{"formula": "NaLuBi2O6", "sg": "R3", "xc": "r2SCAN", "cell volume per atom [Å3/atom]": 14.7}
{"formula": "WMoC2", "sg": "P-6, no. 174", "xc": "HSE03", "N(E) within ~0.4 eV of EF [states/eV per atom]": 0.175}
{"formula": "InMg5", "sg": "P4/mmm, no. 123", "xc": "LAK", "ΔHf [eV per atom]": -0.01}
{"formula": "YCu6Sb", "sg": "P4/mmm, no. 123", "xc": "MACE-MPA-0 (machine-learned potential)", "remark": "without LO-TO splitting", "highest Γ-point phonon frequency [cm-1]": 191}
{"formula": "Zr8CuRuRh2", "sg": "I4/mmm, no. 139", "xc": "r2SCAN", "N(E) within ~0.4 eV of EF [states/eV per atom]": 0.737}
{"formula": "CaCuPtSi2", "sg": "I-4m2, no. 119", "case": "-1.2% biaxial strain in the (001) plane", "xc": "r2SCAN", "a-axis lattice constant [Å]": 4.064, "cell length c [Å]": 9.999, "density [g/cc]": 7.137, "mean NN distance [Å]": 2.545, "minimum first-shell coordination distance d_min of Si [Å]": 2.391, "longest Si bond length in the first coordination shell [Å]": 2.415}
{"formula": "FePtNi", "sg": "I4mm, no. 107", "case": "+1.6% biaxial strain in the (110) plane", "xc": "r2SCAN", "magnetization M [μB per atom]": 1.40}
{"formula": "HfZrCdAg", "sg": "P4mm, no. 99", "xc": "r2SCAN", "ρ(300 K) [μΩ-cm]": 18.2}